Calculated properties

compound & symmetry & system & measured & functional & remark & result \\
\hline
ordered In0.25Ga0.5Al0.25P & P3m1, trigonal & - & - & HSE06 & - & formation energy per atom -0.49 eV atom⁻¹ \\
MgZrNi4 & F-43m & - & - & vdW-DF-C09 & - & density of states N(E) averaged over approximately E_F ± 0.2 eV 0.587 states/eV per atom \\
Sc3RhAl3Si2 & P-62m & - & - & rSCAN & doubtful: it includes the strain energy of another functional's geometry & formation energy per atom -0.93 eV atom⁻¹ \\
C3MoNTi3 & R3m, rhombohedral & - & - & PET-OMat-S (machine-learned potential) & - & formation energy per atom -0.92 eV atom⁻¹ \\
CsNO3 & R32, rhombohedral & - & - & vdW-DF-cx & - & average electron effective mass 1.70 m_e \\
ordered MoS0.75Se0.75Te0.5 & P3m1, trigonal & - & - & HSE06 & - & calculated E_gap 0.00 eV \\
AlGa5N6 & R3, rhombohedral & - & - & r2SCAN & without LO-TO splitting & ω_max(Γ) 706 1/cm \\
AgAlTe2 & I-42d, tetragonal & P = 4 GPa & AgAlTe2 (chalcopyrite, I-42d) at ambient pressure: band gap = 2.27 eV (direct) & MN12-SX & - & calculated E_gap 2.46 eV \\
AgBC4N4 & P-43m, cubic & uniaxial [111] strain of +2.25% & - & HSE06+BSE & - & ground-state direct-exciton binding energy 1.871 eV; energy of the lowest optically active exciton 4.284 eV; index of refraction n at a wavelength of 589 nm accounting for electron-hole attraction 1.677 \\
GeMgO6Sc2 & R3, rhombohedral & - & - & PBEsol & - & formation energy per atom -2.88 eV atom⁻¹ \\
HfO7Si2Sn & C2, monoclinic & - & - & AM05 & doubtful & hole effective mass (harmonic mean over directions) 1.982 m_e \\
ordered PtAl0.75Ga0.25 & Im-3m, cubic & - & - & PET-OMat-S (machine-learned potential) & - & Hill shear modulus 22.97 GPa; Hill Young's modulus E_H 66.06 GPa; highest Γ-point phonon frequency of the simulation cell 262.8 1/cm; ν_H 0.438 \\
BaBeO4Sn & Cm, monoclinic & - & - & HSE06+BSE & - & ground-state direct-exciton binding energy 0.659 eV; index of refraction n at a wavelength of 589 nm accounting for electron-hole attraction 1.945 \\
AlO3Sc & P21/m, monoclinic & biaxial ε_∥ = +3%, (100) plane & - & r2SCAN & without LO-TO splitting & ω_max(Γ) 790 1/cm \\
GaInOs & I4mm, tetragonal & - & - & r2SCAN & - & formation energy per atom 0.09 eV atom⁻¹ \\
GeH3Cl & Cmc21 & at 6 GPa & - & r2SCAN+D3(BJ) & - & frequency of the lowest Γ-point optical mode (negative values denote imaginary frequencies) 65.86 1/cm \\